DFT results

Nb2Ni3S8 (Pbam) | r2SCAN | ⟨V$_{Bader}$⟩(Ni): 11.1 Å³ | ⟨V$_{Bader}$⟩(Nb): 11.7 Å³ | ⟨V$_{Bader}$⟩(S): 23.4 Å³
ordered YCu$_{2}$In$_{0.5}$Ga$_{1.5}$ (P$\bar{4}$m2) | r2SCAN | formation enthalpy: -0.44 eV/atom
AlNi$_{9}$Cr$_{2}$ (P4/mmm) | r2SCAN | ⟨V$_{Bader}$⟩(Cr): 9.7 Å³ | ⟨V$_{Bader}$⟩(Ni): 11.9 Å³ | ⟨V$_{Bader}$⟩(Al): 5.0 Å³
Na2Rh2GeSe6 (C2/m) | r2SCAN | ⟨V$_{Bader}$⟩(Na): 10.1 Å³ | ⟨V$_{Bader}$⟩(Rh): 15.4 Å³ | ⟨V$_{Bader}$⟩(Ge): 13.5 Å³ | ⟨V$_{Bader}$⟩(Se): 30.2 Å³
Hg3MnBr8 (R-3m) | r2SCAN+U+rVV10 | shortest Mn–Br distance: 2.72 Å | shortest Hg–Br distance: 2.80 Å
Ba$_{8}$Sb$_{5}$Cl (I$\bar{4}$) | r2SCAN+rVV10 | shortest Ba–Sb distance: 3.41 Å | shortest Ba–Cl distance: 3.47 Å
Al$_{2}$Pd$_{4}$Sr$_{3}$ (C2/m) | r2SCAN | Sr 4d projected DOS at the Fermi level (states/eV per Sr atom): 0.40 | Pd 4d projected DOS at the Fermi level (states/eV per Pd atom): 0.16 | Al 3p projected DOS at the Fermi level (states/eV per Al atom): 0.65
Ca$_{2}$GeN$_{2}$ (P4$_{2}$/mbc) | r2SCAN | atomic volume: 15.6 Å^3/atom